Computed values

r²SCAN predicts that Te on N's site at the I2 stacking fault on (0001) in GaN (space group P63mc) (charge +1) has a QTAIM charge of Te in the site adjacent to the fault plane of -0.66 e, a d_min(Te–X) at the site nearest the fault plane, X = any neighboring atom of 2.42 Å, a Bader charge of Te far from the fault of -0.68 e and a dNN(Te) far from the fault of 2.426 Å.
r²SCAN gives Te_Rh at the (111) CTB in Rh (space group Fm-3m, cubic) a QTAIM charge of Te in the site adjacent to the fault plane of 0.44 e, a d_min(Te–X) at the site nearest the fault plane, X = any neighboring atom of 2.725 Å, a Bader charge of Te far from the fault of 0.44 e, a dNN(Te) far from the fault of 2.722 Å and a V_rel (far from the fault) of 6.1 Å3.
r²SCAN gives Te_Se at the (111) CTB in ZnSe (space group F-43m, cubic) (a rotation twin, charge 0) a QTAIM charge of Te in the site adjacent to the fault plane of -0.61 e, a d_min(Te–X) at the site nearest the fault plane, X = any neighboring atom of 2.591 Å, a Bader charge of Te far from the fault of -0.61 e, a dNN(Te) far from the fault of 2.591 Å and a V_rel (far from the fault) of 10.9 Å3.
r²SCAN gives substitutional Te on the Pt site at the (111) intrinsic stacking fault in Pt (space group Fm-3m, cubic) a QTAIM charge of Te in the site adjacent to the fault plane of 0.82 e, a d_min(Te–X) at the site nearest the fault plane, X = any neighboring atom of 2.821 Å, a Bader charge of Te far from the fault of 0.85 e, a dNN(Te) far from the fault of 2.809 Å and a V_rel (far from the fault) of 6.0 Å3.
r2SCAN (VASP) gives Te on Ge's site at the coherent twin boundary on (111) in Ge (space group Fd-3m) (charge 0) (remark: the charge may not stay on the guest) a QTAIM charge of Te in the site adjacent to the fault plane of -0.2 e, a closest tellurium–germanium contact at the position nearest the plane of the fault of 2.746 Å, a distance of the Te atom from its nominal position when occupying the site nearest the fault plane of 0.03 Å, a Bader charge of Te far from the fault of -0.2 e, a distance from Te to its nearest Ge neighbor in the bulk-like region far from the fault of 2.745 Å and a distance of the Te atom from its ideal site in the bulk-like region far from the fault of 0.00 Å.
r²SCAN gives Te_Mo at the (112) CTB in Mo (space group Im-3m, cubic) a QTAIM charge of Te in the site adjacent to the fault plane of -0.69 e, a d_min(Te–X) at the site nearest the fault plane, X = any neighboring atom of 2.782 Å, a Bader charge of Te far from the fault of -0.68 e, a dNN(Te) far from the fault of 2.784 Å and a V_rel (far from the fault) of 4.0 Å3.